m-HfO2, substitutional Br on the O site (Br_O), charge +2, spin 1/2, on the O site with 3 Hf at a mean 2.08 Å, about C1 symmetry, nucleus: O with 4 Hf at 2.17 to 2.28 Å, 4.89 Å from the atom with the most spin by r2SCAN on HSE06 geometries (remark: this charge is never the stable one) => ¹⁷O NQCC -0.64 MHz, Voronoi atomic spin population ρ 0.033 electrons
monoclinic ZrO2 (P21/c), Ga on Zr's site next to La on Zr's site, charge -1, spin 1/2, about C1 symmetry, nucleus: O with 1 Ga at 1.93 Å, 1 O at 2.12 Å, 1 Zr at 2.13 Å and 1 La at 2.48 Å, 2.12 Å from the atom with the most spin by PBEsol on HSE06 geometries (remark: this charge is never the stable one; the sign means little, as η is near 1) => ¹⁷O NQCC 6.13 MHz
α-Al2O3 (R-3c), Ge on Al's site next to La on Al's site, charge 0, spin 1/2, about C1 symmetry, nucleus: O with 3 Al at 1.84 to 1.96 Å and 1 Ge at 1.94 Å, 1.94 Å from the atom with the most spin by r2SCAN on HSE06 geometries (remark: this charge is never the stable one) => ¹⁷O NQCC 2.41 MHz, Voronoi atomic spin population ρ 0.138 electrons
HfZrO4 (Pc), La on Zr's site next to W on Hf's site, polar orthorhombic phase, Hf and Zr in alternate (001) planes, charge -2, spin 3/2, about C1 symmetry, nucleus: O with 2 Zr at 2.01 to 2.14 Å and 1 W at 2.06 Å, 2.06 Å from the atom with the most spin by r2SCAN on HSE06 geometries (remark: the sign means little, as η is near 1) => ¹⁷O NQCC -2.03 MHz
hafnon (HfSiO4), Si–F complex (Si_Hf–F_O), charge +2, spin 1/2, about C1 symmetry, nucleus: O with 1 Si at 1.67 Å and 1 Hf at 2.15 Å, with the most spin by r2SCAN on HSE06 geometries => ¹⁷O NQCC -10.0 MHz, Voronoi atomic spin population ρ 0.622 electrons
alpha-quartz SiO2 (P3_221), S–Hf complex (S_O–Hf_Si), charge +1, spin 1/2, about C1 symmetry, nucleus: O with 1 Si at 1.61 Å and 1 Hf at 1.89 Å, 2.9 Å from the atom with the most spin by r2SCAN on HSE06 geometries => ¹⁷O NQCC -2.67 MHz, Voronoi atomic spin population ρ 0.020 electrons
cubic Y2O3 (Ia-3), N–N complex (N_O–N_O), charge +1, spin 1/2, about C2 symmetry, nucleus: O with 4 Y at 2.23 to 2.35 Å, 3.52 Å from the atom with the most spin, mean of 2 alike by r2SCAN on HSE06 geometries => ¹⁷O NQCC 0.84 MHz, Voronoi atomic spin population ρ 0.002 electrons
alpha-quartz GeO2 (P3_121), Hf–Hf complex (Hf_Ge–Hf_Ge), charge +1, spin 1/2, about C1 symmetry, nucleus: O with 1 Ge at 1.73 Å and 1 Hf at 1.92 Å, 2.68 Å from the atom with the most spin by r2SCAN on HSE06 geometries (remark: a lower, rearranged state exists) => ¹⁷O NQCC -4.51 MHz, Voronoi atomic spin population ρ 0.048 electrons